Computed values

We ran PET-OMat-S (machine-learned potential) on ISi₂Y₃ (space group #164) and found that its C44 is 29.84 GPa. When a neutral C vacancy in α-CTa₂ (27-atom host supercell, Ta-rich regime) is calculated with DFT-PBEsol, the defect formation energy is 1.1 eV. When the (11-20) facet of ordered Sr₀.₅Ca₀.₅S₀.₅Te₀.₅ (space group #160) (film thickness 8.8 Å) is calculated with PW91, the computed energy gap is 2.2 eV. We ran hybrid DFT (HSE06) on the (100) facet of Rh2O3(II)-type Al₂O₃ (film thickness 7.1 Å) and found that its electron affinity is 1.6 eV. When Al2O3 (amorphous) is measured, the electron affinity is 3 eV. We ran DFT-PBE on the (100) facet of ordered SrCaSi₀.₅Ge₀.₅ (space group #31) (film thickness 9.8 Å) and found that its VBM depth below vacuum is 2.0 eV. We ran PBE+D3(BJ) on a 2D form of BiSbSe₃ (space group #160) (layer count 2) (remark: doubtful) and found that its VBM depth below vacuum is 5.4 eV. We ran MS2 on the neutral As self-interstitial in ordered Ga₀.₈Al₀.₂As (space group #8) (30-atom cell, μi = μi(pure element)) (remark: doubtful: it includes the strain energy of another functional's geometry) and found that its defect formation energy is 3.8 eV. We ran DFT-PBEsol on monoclinic CoSb₂ and found that its DOS within ~0.4 eV of EF is 0.275 states/eV per atom. We ran PET-OMat-S (machine-learned potential) on the (001) surface of Fe4Co (space group C2/m) (10.3 Å film) and found that its surface energy σ is 2.6 J/m2. We ran DFT-PBE on the (110) facet of AlN (space group #216) (film thickness 9.3 Å) and found that its electron affinity is 3.1 eV. Experimentally, AlN (P63mc) has an electron affinity of 1.9 eV. When the (11-20) facet of Ag₂GaSn (space group #187) (film thickness 6.5 Å) is calculated with DFT-PBE, the nearest-neighbor distance averaged over all atoms is 2.689 Å, the slab thickness between the outermost nuclei is 4.990 Å and the minimum atomic pair distance r_min is 2.631 Å. We ran DFT-PBE on the (10-10) surface of Ti2NCl (space group P-3m1) (10.5 Å film) (remark: doubtful: it includes the strain energy of another functional's geometry) and found that its surface energy σ is 0.3 J/m2. We ran DFT-PBEsol on the (110) facet of tetragonal Si₂W (space group #139) (film thickness 9.1 Å) and found that its E_vac − EF is 4.4 eV. Measurements on Si2W (I4/mmm) find a work function of 4.62 eV. When the (001) facet of ordered Ge₀.₂₅Si₀.₇₅ (space group #10) (13.5 Å layer with hydrogen surface passivation) is calculated with DFT-PBE, the slab thickness between the outermost non-H nuclei is 11.22 Å and the shortest distance between non-H atoms is 2.354 Å. We ran DFT-PBE on the neutral Tl self-interstitial in C₂TlV (space group #160) (28-atom cell, μi = μi(pure element)) and found that its defect formation energy is 1.7 eV. We ran DFT-PBEsol on AlVC2 (space group P63mc) and found that its cell length a is 3.295 Å, its unit-cell edge length c is 9.831 Å, its density ρ is 3.663 g cm⁻³, its nearest-neighbor distance averaged over all atoms is 1.904 Å and its minimum atomic pair distance r_min is 1.837 Å.